K2CrOF5 in C2/c, neutral K vacancy, 36-atom cell by r2SCAN+rVV10 → total magnetization of the cell 3 μB, maximum site-projected spin moment 0.780 μB
Ca2PtO4 in Pbam, N_O (next to 2 Pt), substituted fraction x = 1/16 by LDA → total magnetization of the cell 0.999 μB, maximum site-projected spin moment 0.358 μB
trirutile NiTa2O6, Te_Ta, substituted fraction x = 1/8 by r2SCAN+rVV10 (remark: doubtful: the moment doesn't fit the electron count, so bands are partly filled on this k-mesh) → total magnetization of the cell 7.667 μB, maximum site-projected spin moment 1.690 μB
K2Hg2SO3Cl4 in P21/m, S_Hg^0 (next to 2 Cl), 24-atom simulation cell by LDA (remark: doubtful: the moment doesn't fit the electron count, so bands are partly filled on this k-mesh) → total magnetization of the cell 1.5 μB, maximum site-projected spin moment 0.989 μB
Ga4Al3P3As4 in R3m, neutral P interstitial, 42-atom cell by LDA (remark: doubtful) → total magnetization of the cell 0.308 μB, maximum site-projected spin moment 0.030 μB
CsHgFCl2 in P21/m, S_F, substituted fraction x = 1/6 by r2SCAN-L → total magnetization of the cell 1.003 μB, maximum site-projected spin moment 0.486 μB
Mg2PN3 in Cmc21, Fe substituting for P, 1 in 6 by rev-vdW-DF2+U → total magnetization of the cell 3 μB, maximum site-projected spin moment 2.626 μB
BiN9 in P-1, V_N^0 (site 9 of 9), 40-atom simulation cell by rVV10 → total magnetization of the cell 1 μB, maximum site-projected spin moment 0.136 μB
CsK3Au2Sb2 in Pm, V_Cs^0, 32-atom simulation cell by PBEsol+D3 (remark: doubtful: the moment doesn't fit the electron count, so bands are partly filled on this k-mesh) → total magnetization of the cell 0.667 μB, maximum site-projected spin moment 0.105 μB
Cs2NaCeCl6 in Fm-3m, Ba_Cs, substituted fraction x = 1/8 by PBEsol → total magnetization of the cell 5 μB, maximum site-projected spin moment 1.168 μB
ζ-V2O5, Vac_O^0 (site 7 of 8), 42-atom simulation cell by WC → total magnetization of the cell 1.987 μB, maximum site-projected spin moment 0.597 μB
LiNbO2 in P63/mmc, Ca substituting for Nb, 1 in 8 by r2SCAN → total magnetization of the cell 2.938 μB, maximum site-projected spin moment 0.427 μB
triclinic BiNbO4, Gd_Nb (site 2 of 2), substituted fraction x = 1/4 by r2SCAN → total magnetization of the cell 7 μB, maximum site-projected spin moment 6.750 μB
Ni2Mo3O8 in P63mc, Cr_Ni (4-fold site), substituted fraction x = 1/4 by AM05 (remark: doubtful: the moment doesn't fit the electron count, so bands are partly filled on this k-mesh) → total magnetization of the cell 8.961 μB, maximum site-projected spin moment 3.128 μB
Ca2MgS3 in P-3m1, Li substituting for Mg, 1 in 4 by r2SCAN+D3(BJ) (remark: doubtful) → total magnetization of the cell 0.000 μB, maximum site-projected spin moment 0.000 μB
KIBr2 in R-3m, Se_Br, substituted fraction x = 1/14 by LDA → total magnetization of the cell 1 μB, maximum site-projected spin moment 0.513 μB
Li7VN4 in P42/nmc, neutral V vacancy, 48-atom cell by r2SCAN → total magnetization of the cell 5 μB, maximum site-projected spin moment 0.813 μB
NpB6 in P4/mmm, V_B^0 (site 2 of 2), 28-atom simulation cell by PBEsol+SOC (remark: doubtful) → total magnetization of the cell 0.482 μB, maximum site-projected spin moment 3.088 μB, maximum absolute local orbital moment 2.931 μB
Nb4Co5Sb5 in I-4, Sb_Co^0 (7-fold site), 28-atom simulation cell by r2SCAN (remark: doubtful: the moment doesn't fit the electron count, so bands are partly filled on this k-mesh) → total magnetization of the cell 1.109 μB, maximum site-projected spin moment 0.283 μB
Ba3NiN2O in P4/mmm, V_Ba^0 (6-fold site), 28-atom simulation cell by LC-ωPBE → total magnetization of the cell 6 μB, maximum site-projected spin moment 1.257 μB
spinel Ni2GeO4, Ta_Ni, substituted fraction x = 1/8 by PBEsol (remark: doubtful: the moment doesn't fit the electron count, so bands are partly filled on this k-mesh) → total magnetization of the cell 11.37 μB, maximum site-projected spin moment 1.501 μB
K2PtBr4 in P4/mmm, Te_Br, substituted fraction x = 1/16 by r2SCAN+D3(BJ) → total magnetization of the cell 1 μB
triclinic CuWO4, Ca_W, substituted fraction x = 1/4 by r2SCAN (remark: not the ground state) → total magnetization of the cell 2.001 μB, maximum site-projected spin moment 0.960 μB
La2YScO6 in Pm, V_La^0 (site 2 of 2), 30-atom simulation cell by MS-PBEl → total magnetization of the cell 1.001 μB, maximum site-projected spin moment 0.541 μB